Simulation summary

Within the relaxation of a second structure type (r2SCAN+rVV10), tetragonal CsCdAs [P4/nmm] is found to have a theoretical Kohn–Sham gap change on transformation to the half-Heusler phase of -0.46 eV and a volume difference of the half-Heusler phase relative to the original structure of 12.8 %. Within r2SCAN meta-GGA, rhombohedral LiNO3 [R-3c] is found to have a bulk elastic modulus of 46 GPa. Experimentally, it has a bulk modulus of 40 GPa. triclinic InPO4·H2O [P-1] was studied in HSE06 hybrid DFT, where its theoretical smallest valence-to-conduction band separation at the same k-point equals 5.70 eV. Within the RPA on formation and cohesion (on r2SCAN's orbitals), hexagonal InAlO3 [P63/mmc] (remark: from fcc In) is found to have a random-phase-approximation (RPA) formation energy of -2.61 eV/atom.